When an isolated sheet of SbGaSe2Te is calculated with MACE-MPA-0 (machine-learned potential), the formation energy is -0.3 eV per atom.
When NaH6SeO6F in R3 is calculated with GGA-PBEsol, the cell volume per atom is 9 Å3/atom.
When TlReS4 in I41/amd is calculated with SCAN, the CBM effective mass is 0.67 m₀.
We ran GGA-PBEsol on Pb2ZrSnO6 in Pmm2 and found that its CBM effective mass is 0.35 m₀.